Relaxed structures from a DFT study of Mo((CH3)3CN)2(N(CH3)2)2 adsorbed on Si-terminated tetragonal MoSi2(112) precovered with 4.8 H per nm²

They can include metastable forms and reference structures, such as a clean host or a free molecule. Learned potentials proposed many of the starting structures, and made any amorphous part.

A slab (C12H38Mo33N4Si80), relaxed in rev-vdW-DF2 with the first 64 atoms held:
167
Lattice="12.8556 0 0 -0.0108 12.8556 0 0 0 30" pbc="T T F"
Si 0.033 0.033 6
Si 6.461 0.033 6
Si 3.244 3.247 6
Si 9.672 3.247 6
Si 0.028 6.461 6
Si 6.456 6.461 6
Si 3.239 9.675 6
Si 9.667 9.675 6
Si 4.03 0.817 6.673
Si 10.458 0.817 6.673
Si 0.814 4.031 6.673
Si 7.242 4.031 6.673
Si 4.025 7.245 6.673
Si 10.453 7.245 6.673
Si 0.808 10.459 6.673
Si 7.236 10.459 6.673
Mo 1.63 1.631 7.321
Mo 8.058 1.631 7.321
Mo 4.841 4.845 7.321
Mo 11.269 4.845 7.321
Mo 1.624 8.059 7.321
Mo 8.052 8.059 7.321
Mo 4.836 11.273 7.321
Mo 11.263 11.273 7.321
Si 5.657 2.445 7.968
Si 12.085 2.445 7.968
Si 2.44 5.659 7.968
Si 8.868 5.659 7.968
Si 5.652 8.873 7.968
Si 12.079 8.873 7.968
Si 2.435 12.087 7.968
Si 8.863 12.087 7.968
Si 0.015 0.015 8.641
Si 6.443 0.015 8.641
Si 3.226 3.229 8.641
Si 9.654 3.229 8.641
Si 0.01 6.443 8.641
Si 6.438 6.443 8.641
Si 3.221 9.657 8.641
Si 9.649 9.657 8.641
Mo 4.042 0.829 9.289
Mo 10.47 0.829 9.289
Mo 0.826 4.043 9.289
Mo 7.253 4.043 9.289
Mo 4.037 7.257 9.289
Mo 10.465 7.257 9.289
Mo 0.82 10.471 9.289
Mo 7.248 10.471 9.289
Si 1.642 1.643 9.937
Si 8.069 1.643 9.937
Si 4.853 4.857 9.937
Si 11.281 4.857 9.937
Si 1.636 8.071 9.937
Si 8.064 8.071 9.937
Si 4.847 11.285 9.937
Si 11.275 11.285 9.937
Si 5.639 2.427 10.609
Si 12.066 2.427 10.609
Si 2.422 5.641 10.609
Si 8.85 5.641 10.609
Si 5.633 8.855 10.609
Si 12.061 8.855 10.609
Si 2.417 12.069 10.609
Si 8.845 12.069 10.609
Mo 0.021 0.041 11.265
Mo 6.446 0.007 11.252
Mo 3.226 3.223 11.255
Mo 9.678 3.211 11.267
Mo 0.012 6.456 11.268
Mo 6.439 6.463 11.278
Mo 3.23 9.663 11.328
Mo 9.663 9.652 11.263
Si 0.712 10.535 11.805
Si 4.034 0.827 11.865
Si 10.46 0.79 11.864
Si 0.81 4.021 11.864
Si 7.249 4.02 11.864
Si 10.442 7.237 11.867
Si 4.04 7.259 11.869
Si 7.24 10.444 11.877
Si 1.666 7.915 12.6
Si 1.648 1.649 12.69
Si 8.064 1.618 12.731
Si 4.855 4.816 12.694
Si 11.274 4.841 12.731
Si 8.078 8.041 12.741
Si 4.873 11.313 12.659
Si 11.251 11.263 12.841
Mo 5.65 2.425 13.123
Mo 2.425 5.593 13.103
Mo 8.856 5.607 13.12
Mo 8.822 12.054 13.132
Mo 12.061 2.424 13.217
Mo 12.027 8.807 13.206
Mo 2.412 12.077 13.184
Mo 5.635 8.825 13.3
Si 6.465 0.035 13.843
Si 12.795 0.057 13.832
Si 9.674 3.24 13.847
Si 9.671 9.61 13.842
Si 3.293 3.209 13.856
Si 0.077 6.386 13.861
Si 6.555 6.399 13.871
Si 1.253 9.833 13.999
Si 3.523 9.85 14.04
Si 4.214 6.83 14.377
Si 4.097 0.716 14.456
Si 10.328 0.805 14.481
Si 0.913 3.897 14.478
Si 7.306 3.855 14.484
Si 10.583 6.948 14.476
Si 7.336 10.336 14.512
H 1.414 12.596 14.678
H 12.382 2.671 14.924
H 12.643 9.32 14.883
H 4.073 0.812 15.961
H 10.45 0.828 15.99
H 7.372 3.927 16.002
H 0.976 3.98 15.983
H 10.648 7.018 15.99
H 8.283 7.725 16.15
H 9.761 11.254 16.149
N 4.17 6.93 16.203
H 2.351 8.022 16.176
N 7.137 10.241 16.247
H 7.917 0.044 16.255
H 4.07 4.799 16.344
Mo 5.649 8.905 16.307
H 2.154 6.275 16.477
H 2.208 11.103 16.546
H 5.703 5.494 16.578
C 2.79 7.155 16.684
C 4.636 5.646 16.778
H 8.045 6.194 17.021
C 7.994 7.295 17.119
H 9.696 9.732 17.082
C 9.421 10.798 17.09
C 7.567 12.478 17.212
N 4.435 9.691 17.29
C 7.907 10.98 17.297
H 6.486 12.646 17.298
H 1.66 9.603 17.361
H 4.25 12.368 17.414
N 6.662 7.726 17.506
C 2.139 10.579 17.511
H 2.807 7.337 17.77
H 4.467 5.642 17.865
H 8.741 7.603 17.879
H 9.963 11.29 17.913
H 8.087 0.171 18.02
C 3.533 10.447 18.147
H 1.495 11.174 18.176
C 4.097 11.858 18.373
C 7.574 10.462 18.703
C 6.305 7.292 18.84
H 8.032 9.48 18.88
H 6.493 10.373 18.863
H 5.047 11.83 18.921
H 6.458 6.203 18.952
H 3.375 12.444 18.962
H 5.259 7.529 19.062
H 3.007 8.711 19.383
H 7.983 11.16 19.449
C 3.432 9.718 19.501
H 6.946 7.79 19.594
H 4.421 9.633 19.973
H 2.776 10.291 20.172

A slab (C12H38Mo33N4Si80), relaxed in rev-vdW-DF2 with the first 64 atoms held:
167
Lattice="12.8556 0 0 -0.0108 12.8556 0 0 0 30" pbc="T T F"
Si 0.033 0.033 6
Si 6.461 0.033 6
Si 3.244 3.247 6
Si 9.672 3.247 6
Si 0.028 6.461 6
Si 6.456 6.461 6
Si 3.239 9.675 6
Si 9.667 9.675 6
Si 4.03 0.817 6.673
Si 10.458 0.817 6.673
Si 0.814 4.031 6.673
Si 7.242 4.031 6.673
Si 4.025 7.245 6.673
Si 10.453 7.245 6.673
Si 0.808 10.459 6.673
Si 7.236 10.459 6.673
Mo 1.63 1.631 7.321
Mo 8.058 1.631 7.321
Mo 4.841 4.845 7.321
Mo 11.269 4.845 7.321
Mo 1.624 8.059 7.321
Mo 8.052 8.059 7.321
Mo 4.836 11.273 7.321
Mo 11.263 11.273 7.321
Si 5.657 2.445 7.968
Si 12.085 2.445 7.968
Si 2.44 5.659 7.968
Si 8.868 5.659 7.968
Si 5.652 8.873 7.968
Si 12.079 8.873 7.968
Si 2.435 12.087 7.968
Si 8.863 12.087 7.968
Si 0.015 0.015 8.641
Si 6.443 0.015 8.641
Si 3.226 3.229 8.641
Si 9.654 3.229 8.641
Si 0.01 6.443 8.641
Si 6.438 6.443 8.641
Si 3.221 9.657 8.641
Si 9.649 9.657 8.641
Mo 4.042 0.829 9.289
Mo 10.47 0.829 9.289
Mo 0.826 4.043 9.289
Mo 7.253 4.043 9.289
Mo 4.037 7.257 9.289
Mo 10.465 7.257 9.289
Mo 0.82 10.471 9.289
Mo 7.248 10.471 9.289
Si 1.642 1.643 9.937
Si 8.069 1.643 9.937
Si 4.853 4.857 9.937
Si 11.281 4.857 9.937
Si 1.636 8.071 9.937
Si 8.064 8.071 9.937
Si 4.847 11.285 9.937
Si 11.275 11.285 9.937
Si 5.639 2.427 10.609
Si 12.066 2.427 10.609
Si 2.422 5.641 10.609
Si 8.85 5.641 10.609
Si 5.633 8.855 10.609
Si 12.061 8.855 10.609
Si 2.417 12.069 10.609
Si 8.845 12.069 10.609
Mo 9.64 9.65 11.246
Mo 0.029 0.007 11.261
Mo 6.438 0.009 11.258
Mo 3.228 3.224 11.256
Mo 9.65 3.239 11.262
Mo 0.006 6.438 11.252
Mo 6.453 6.459 11.286
Mo 3.237 9.671 11.282
Si 4.027 0.817 11.872
Si 10.45 0.803 11.865
Si 0.811 4.024 11.863
Si 7.245 4.028 11.868
Si 10.451 7.236 11.866
Si 4.012 7.255 11.855
Si 0.802 10.461 11.86
Si 7.23 10.458 11.88
Si 4.844 4.836 12.733
Si 11.288 4.829 12.724
Si 8.054 8.049 12.734
Si 4.841 11.27 12.745
Si 1.63 1.64 12.75
Si 8.057 1.619 12.754
Si 1.634 8.054 12.762
Si 11.271 11.267 12.771
Mo 5.635 2.429 13.115
Mo 12.06 2.415 13.123
Mo 2.408 5.621 13.117
Mo 12.06 8.838 13.095
Mo 8.833 12.05 13.134
Mo 8.855 5.614 13.22
Mo 2.398 12.065 13.223
Mo 5.62 8.849 13.297
Si 0.034 0.031 13.845
Si 6.458 0.03 13.842
Si 9.711 3.194 13.844
Si 0.07 6.438 13.845
Si 9.721 9.611 13.809
Si 3.271 3.248 13.855
Si 6.489 6.41 13.864
Si 3.232 9.661 13.876
Si 4.123 6.984 14.394
Si 0.839 10.248 14.437
Si 10.515 0.683 14.473
Si 4.081 0.751 14.469
Si 7.317 3.806 14.476
Si 0.855 3.916 14.459
Si 10.579 7.116 14.462
Si 7.368 10.323 14.505
H 9.265 5.832 14.911
H 2.763 12.286 14.928
H 0.732 10.35 15.934
H 10.551 0.767 15.984
H 4.11 0.872 15.97
H 7.377 3.889 15.992
H 0.858 3.961 15.975
H 10.627 7.223 15.967
H 9.982 11.069 16.053
N 4.131 7.08 16.226
H 8.273 7.612 16.165
H 8.197 12.784 16.218
H 2.409 8.325 16.295
N 7.298 10.177 16.253
H 3.881 4.962 16.372
Mo 5.742 8.945 16.361
H 5.568 5.532 16.541
H 2.071 6.584 16.515
C 2.783 7.397 16.747
C 4.524 5.763 16.784
H 2.446 11.296 16.901
H 7.933 6.073 16.994
H 9.866 9.531 16.96
C 9.65 10.61 16.995
C 7.966 7.172 17.124
C 7.895 12.385 17.197
C 8.157 10.872 17.265
H 6.833 12.614 17.344
N 4.643 9.789 17.418
N 6.679 7.694 17.541
H 4.625 12.475 17.538
H 2.836 7.525 17.84
H 1.924 9.838 17.787
H 10.248 11.056 17.805
H 4.398 5.77 17.876
H 8.743 7.403 17.88
C 2.453 10.793 17.877
H 8.492 0.05 17.97
C 3.891 10.598 18.366
C 4.541 11.983 18.516
H 1.904 11.423 18.594
C 7.864 10.358 18.683
H 8.27 9.348 18.826
C 6.325 7.282 18.883
H 6.791 10.333 18.898
H 6.45 6.19 18.998
H 5.532 11.923 18.977
H 5.29 7.548 19.117
H 3.899 12.606 19.157
H 8.355 11.021 19.412
H 6.991 7.767 19.625
H 3.399 8.894 19.65
C 3.888 9.876 19.727
H 4.91 9.737 20.106
H 3.328 10.481 20.455
